{"compound": "a-SiO2 with OH coverage of 4.1 nm⁻²", "system": "Si atom (in a molecule with no bond to the surface; bonded to 2 N and 2 C) of intact adsorbed SiMe2(NMe2)2, surface coverage 0.69 nm⁻²", "method": "PBEsol ΔSCF on r²SCAN+rVV10 geometries", "remark": "not checked against measurements; one small patch, and a learned potential made the glass; the surface is metastable, as it has a lower form", "Si 2p3/2 core-level shift relative to Si bonded to 2 N and 2 C in gas-phase SiMe2(NMe2)2 [eV]": 0.91}
{"compound": "hydrogenated amorphous silicon, with 10% H (modelled as H12Si108)", "system": "one N2 molecule, at one cell's bottleneck, in a ring of 16 Si atoms, centred 1.34 Å from the nearest atom of the undisturbed glass, closest contact N to H 2.07 Å", "method": "transition-state theory on r²SCAN+rVV10", "remark": "not checked against measurements; a learned potential made the glass; for the intact gas, which may also react with the glass; uncertain by an order of magnitude or more; a real film may be far more permeable", "log_10 of the 25 °C dilute-gas permeability through that cell, expressed in mol s⁻¹ m⁻¹ Pa⁻¹": -45.3, "log_10 of the 200 °C dilute-gas permeability through that cell, expressed in mol s⁻¹ m⁻¹ Pa⁻¹": -34.1, "log_10 of the 400 °C dilute-gas permeability through that cell, expressed in mol s⁻¹ m⁻¹ Pa⁻¹": -28.4}